First-principles data

compound; symmetry; case; functional; remark; result
Ni at the Σ11 (113) symmetric tilt boundary about [1-10] in fcc Rh; -; substitutional at Rh site, 8.35 solute atoms/nm²; PBEsol + Landauer transport; "the same calculation in r2SCAN missed its lab check on pure metals' clean boundaries; what a magnetic solute adds depends strongly on the functional; the functionals differ on the solute's moment; may not be converged; its magnetic state is unsure"; "specific resistance added to the clean boundary's 0.078 fΩ m²; specific resistance 0.280 fΩ m²; mean electron reflection probability 39.6 %; Landauer conductance per area 1.417 ×10¹⁵ S/m²"
amorphous Ga-Zn oxide (Ga:Zn = 1:2); -; "Zn atom (bonded to 4 O; 2.89 Å from the defect) at interstitial H (charge +1; as a hydroxyl; nearest metals Zn at 2.5 Å, Zn at 2.5 Å, Zn at 2.7 Å, Zn at 2.9 Å and Zn at 3.2 Å)"; r2SCAN; "such values missed their lab check; a learned potential made the glass; includes a lasting rearrangement of the glass"; "quadrupole coupling C_Q of ⁶⁷Zn 33.3 MHz; field-gradient asymmetry η 0.62"
Ir(111)-(2×2)-O (θ = 1/4, fcc sites); -; Hf atom (bonded to 3 N and 5 C, and to O of the surface) of intact adsorbed HfCp(NMe2)3, surface coverage 0.98 nm⁻²; r2SCAN on r2SCAN+rVV10 geometries; -; "Bader charge of Hf (ground state) 2.38 e; Bader charge of Hf (with the core hole, counting its charge) 2.29 e; adsorbate's gain of Bader electrons with the core hole (which overstates the charge transfer) 0.80"
C adatom on a freestanding h-BN monolayer; -; -; r2SCAN+rVV10 + spin-orbit coupling; "the conduction band edge is a weakly bound state; such values missed their lab check"; "transition level below conduction band (+1/0) 4.98 eV; transition level below conduction band (0/-1) 2.31 eV; transition level below conduction band (-1/-2) 0.06 eV"
Mo_6/GaN(10-10) (clean surface); -; most stable configuration found, no reaction with the surface; rev-vdW-DF2; "the same calculation in r2SCAN+rVV10 missed its lab check; a larger cell may hold a lower, longer shape; rests on an intact structure that is metastable against reacting with the surface; the flat form isn't level"; "energy to split into adsorbed clusters of 4 and 2 atoms 2.14 eV; energy to split into adsorbed clusters of 3 and 3 atoms 2.92 eV"
Si–N bond cleavage by aqueous H2F3⁻ in the silicon nitride cluster model Si(NHSiH3)2(OH)-NHSiH3; -; 1 M etchant, 3 more waters treated explicitly, associative channel; r2SCAN-D4/SMD//B3LYP-D4; "this method missed its lab check; the change with temperature is unreliable; ωB97M-V's Si-N barriers are far below those from measured etch rates"; log10 of the Eyring rate per bond in s⁻¹ (80 °C, 1 mol/L of etchant) 6.0
hydroxylated α-cristobalite SiO2(101) with 4.9 single silanols per nm²; -; "reaction O-Hf(C5H5)(NMe2)2* + NH2 → O-Hf(C5H5)(NMe2)(NMeCH2)* + NH3 (hydrogen abstraction by a radical; following O-H* + HfCp(NMe2)3 → O-Hf(C5H5)(NMe2)2* + HNMe2; the grafted Hf is bonded to one O of the surface), periodic surface cell, 1.63 nm²"; transition-state theory on HSE06-D3(BJ)//r2SCAN+rVV10; "not checked against measurements; depends on whether the radical takes a hydrogen bond"; "log10 of the rate of crossing the barrier in s⁻¹ (from the gas at 1 Torr, per free site, 100 °C) 3.8; log10 of the rate of crossing the barrier in s⁻¹ (from the gas at 1 Torr, per free site, 200 °C) 3.7; log10 of the rate of crossing the barrier in s⁻¹ (from the gas at 1 Torr, per free site, 300 °C) 3.6; log10 of the rate of crossing the barrier in s⁻¹ (from the gas at 1 Torr, per free site, 400 °C) 3.6; log10 of the rate constant of crossing the barrier in s⁻¹ (from the adsorbed state, 100 °C) 11.3"
cubic Si; Fd-3m, cubic; cleavage fracture along a (111) sheet of N_i defects, Γ_N = 1.95 nm⁻² (1 per 4 primitive 2D cells), cell charge q = 0, cleaved between atomic planes spaced by 2.36 Å; r2SCAN; -; "traction (at a rigid opening of 0.25 Å) 20.8 GPa; traction (at a rigid opening of 0.45 Å) 24.4 GPa; traction (at a rigid opening of 0.65 Å) 23.1 GPa; traction (at a rigid opening of 0.9 Å) 19.2 GPa; traction (at a rigid opening of 1.4 Å) 11.9 GPa; traction (at a rigid opening of 2.2 Å) 2.21 GPa"
clean (010) face of orthorhombic NiSi (Pnma, shortest axis b); -; "surface Si atom (bonded to 4 Ni and Si, and to Cl of the adsorbate; 0.1 Å above the adsorbate-free surface's top heavy atom; one of 2 alike) beside reacted Cl2 (split into 2 × Cl (on Si)), surface coverage 0.89 nm⁻²"; PBEsol ΔSCF on r2SCAN+rVV10 geometries; "its lab check passed, but had no case like this; the thin slab distorts; the surface is metastable, as it has a lower form; other products may be lower"; "core-level Si 2p3/2 binding energy (from the Fermi level, calibrated to one measured line) 100.00 eV; core-level Si 2p3/2 binding-energy shift (relative to the substrate's own line) 0.23 eV"
the gas-phase reaction CoCl2(tmeda) + H2 → CoHCl(tmeda) + HCl; -; tmeda: tetramethylethylenediamine; ωB97M-V in PySCF; "not checked against measurements; the saddle lies below the separated products; oxidative addition wasn't searched"; activation enthalpy at 298 K (one step, from separated reactants) 124.6 kJ/mol
β-Si3N4(0001) with 6.0 NH2 and 6.0 NH per nm²; -; "band of the bend of CH bonded to two C and Hf (mixed with the C-C stretch of CH bonded to two C and Hf; the 3rd highest in wavenumber of 5 such; 6 modes per cell) at the reacting site after the step N-H* + Hf(MeCp)2Me(OMe) → N-Hf(MeCp)2(OMe)* + CH4, 1.5 nm² cell"; r2SCAN+rVV10; "not checked against measurements; the product may have lower forms"; infrared intensity (per cell, field normal to the surface) 28 km/mol
perovskite KNbO3; -; (001) film at +3% biaxial strain, space group Amm2, pseudocubic axes a ≤ b, single domain at 0 K and fixed strain; r2SCAN+rVV10 with PBEsol's Born charges and ε∞; "this method missed its lab check; the cell is polar, so this may be a frozen ferroelectric's response"; "lowest principal static permittivity 12.8; middle principal static permittivity 19.5; highest principal static permittivity 58.9"
tetragonal KAu4In2; I4/mcm, tetragonal; geometry optimized at the r²SCAN level; PBEsol; -; "ballistic conductance per area (across the (001) plane) 0.573 ×10¹⁵ S/m²; ballistic conductance per area (across the (100) plane) 0.298 ×10¹⁵ S/m²; ballistic conductance per area (across the (110) plane) 0.288 ×10¹⁵ S/m²; ballistic conductance per area (across the (101) plane) 0.476 ×10¹⁵ S/m²; ballistic conductance per area (across the (111) plane) 0.430 ×10¹⁵ S/m²"
clean (111) surface of platinum; -; dichlorobis(cyclopentadienyl)hafnium adsorbed, surface cell area 1.07 nm², p = 10 Pa; transition-state theory on optB88-vdW//r2SCAN+rVV10; "not checked against measurements; a lower, reacted state exists; its electronic state is in doubt"; log10 of the equilibrium fractional coverage by the intact molecule, ignoring reactions (250 °C) -2.1
protonolysis reaction AlCl3(g) + HI(g) → AlCl2I(g) + HCl(g); -; -; ωB97X-D3(BJ); -; "Al-Cl distance (reacting bond in the first reactant) 2.07 Å; Al-Cl Mayer bond order (reacting bond in the first reactant) 1.27; Hirshfeld charge on the Al in the first reactant 0.54 e; H-I distance (reacting bond in the second reactant) 1.61 Å; H-I Mayer bond order (reacting bond in the second reactant) 0.99"
an O vacancy holding one H in amorphous InGaZnO4 of low density (5.24 g/cm³); -; charge -1, with H bonded to Ga at 1.63 Å, Zn at 1.84 Å, and 2.48 Å from the nearest O; r2SCAN; "a learned potential made the glass; this method's wavenumbers just missed their lab check"; "highest harmonic wavenumber of H 1619 cm-1; Bader charge of H -0.47 e"